First-principles data

compound & symmetry & case & functional & result \\
\hline
SmCuSb2 & P4/nmm & (100) surface, 4.3 Å film & PBEsol & density of states within about 0.2 eV of the Fermi energy 2.690 states/eV per atom; spin polarisation near the Fermi level 89.34 %; largest single-site spin moment (m$_{max}$) 5.513 μB \\
trigonal FeMnCo$_{2}$Ni$_{8}$ & P$\bar{3}$1m & - & HSE12s & computed band-gap energy 0.0 eV \\
Ag5Cu2Al7 & P-6m2 & Hg substituting for Al (site 4 of 4), 3.57% Hg & r2SCAN & density of states within about 0.4 eV of the Fermi energy 0.226 states/eV per atom \\
Mg2Au & Pnma & neutral Mg interstitial, 24-atom cell & PBEsol+D3(BJ) & density of states within about 0.4 eV of the Fermi energy 0.308 states/eV per atom \\
Pb2SnSSe2 & Imm2 & - & r2SCAN & average volume per atom 28 Å^3/atom \\
monoclinic Bi$_{2}$Sb$_{4}$S$_{3}$Te$_{6}$ & Cm & - & rVV10 & average volume per atom 32 Å^3/atom \\
tetragonal Zr$_{8}$Bi & I4/mmm & - & SevenNet-l3i5 (machine-learned potential) & softest optical mode frequency at q = 0 (negative if unstable) 51.00 cm-1 \\
hexagonal BaMg$_{2}$ & P6$_{3}$/mmc & La atom occupying a Ba lattice site, 1-in-12 replacement & PBEsol & ΔE$_{sub}$ 0.2 eV \\